Task: estimate the r²SCAN ΔSCF on r²SCAN+rVV10 geometries result for a C atom (in a molecule with no bond to the surface; bonded to 3 H and C) of intact adsorbed acetic acid on a-SiO2 (4.1 OH/nm²) (surface concentration Γ = 0.69 nm⁻²) (remark: its lab check passed, but had no case like this; one small patch, and a learned potential made the glass; the surface is metastable, as it has a lower form).
Answer: C 1s binding energy (referenced to the vacuum level of the adsorbate-free surface, calibrated to one measured line) 291.16 eV